First-principles data

According to r²SCAN, Li2BaCrO4 (space group I-42m) (spins 90° spiral) has a net magnetization of 0.00 μB per atom.
At the HSE12s+SOC level, Ni2Ag2In5Bi (space group P3m1) shows a computed Eg of 0.00 eV.
At the HSE level, Pd2Al3 (space group P63/mmc) (remark: doubtful: the cell is unstable against strain in DFT) shows a stiffness matrix element C11 of 101.9 GPa, a stiffness matrix element C12 of 133.6 GPa, a stiffness matrix element C13 of 98.90 GPa, a stiffness matrix element C33 of 185.4 GPa and a stiffness matrix element C44 of 68.79 GPa.
At the mBEEF level, In5N2P2Sb (space group I-4m2) shows a computed Eg of 0.00 eV.
According to r2SCAN+SOC, Nb8Co4SnSb3 (space group Cm) ((100) plane strained biaxially by -2.4%) has a DOS near EF (about ±0.4 eV) of 0.827 states/eV per atom.
According to HSE12, TiAlMo5 (space group Fmm2) (at 1.5 GPa) has a DOS near EF (about ±0.2 eV) of 0.462 states/eV per atom.
At the GGA-PBEsol level, Zn7S3Se4 (space group Imm2) (-1% biaxial strain in the (001) plane) shows a mh* (harmonic average over directions) of 0.299 m0, an elastic strain energy of 1.245 meV/atom and an average in-plane stress (σxx + σyy)/2 (tensile > 0) of -0.876 GPa.
At the PET-OMat-S (machine-learned potential) level, Mg4MnSTe4 (space group I-4) shows a Hill-averaged shear modulus GH of 12.29 GPa, a Young's modulus (Voigt–Reuss–Hill average) of 33.29 GPa, a stiffness matrix element C11 of 50.38 GPa, a stiffness matrix element C12 of 29.67 GPa, a stiffness matrix element C13 of 33.46 GPa and a stiffness matrix element C33 of 47.60 GPa.
At the HSE06+D3(BJ) level, GeF4 (space group I-43m) (at 2 GPa) shows a volume per atom of 13.8 A^3/atom.
At the AM05 level, TiCr2AlC2 (space group P63/mmc) shows a DOS near EF (about ±0.4 eV) of 0.700 states/eV per atom, a degree of spin polarisation around EF of 11.76 % and a largest on-site spin moment of 0.647 μ_B.
At the HSE level, MgPt2 (space group Fd-3m) shows a DOS near EF (about ±0.2 eV) of 0.426 states/eV per atom.
At the GGA-PBEsol level, La6YSe8 (space group Fm-3m) (remark: without LO-TO splitting) shows a top zone-centre optical mode of 190 cm^-1.